Calculated properties

PET-OMAD-S (machine-learned potential) run on Ba5SrS2Se4 (space group C2/m, #12) finished: atomic volume = 33.3 Å^3/atom